Calculated properties

crystal, symmetry, case, functional, remark, surface energy [J/m2]
CaPdCuZn, "R3m, no. 160", "(11-20) facet, thickness t = 8.5 Å", HSE06, doubtful: it includes the strain energy of another functional's geometry, 0.98
RuRh2Pt, "I-4m2, no. 119", "(100) facet, thickness t = 5.7 Å", r2SCAN, -, 2.65
FeCo5Pd2, "P3m1, no. 156", "(11-20) facet, thickness t = 6.4 Å", HSE12, doubtful: it includes the strain energy of another functional's geometry, 1.55
orthorhombic tungsten diphosphide, -, "(100) facet, thickness t = 6.3 Å", HSE06, doubtful: it includes the strain energy of another functional's geometry, 2.69
La8Al2Ge, "C2/m, no. 12", "(001) facet, thickness t = 20.1 Å", HISS, doubtful: it includes the strain energy of another functional's geometry, 0.86
LaY4Se5, R-3m, "(11-20) surface, 8.1 Å film", PET-OMAD-S (machine-learned potential), -, 0.85
LaYBC2, "I4mm, no. 107", "(100) facet, thickness t = 9.4 Å", HSE06, doubtful: it includes the strain energy of another functional's geometry, 1.50
GaAlNSb, "Cc, no. 9", "(010) facet, thickness t = 3.7 Å", r2SCAN, -, 0.26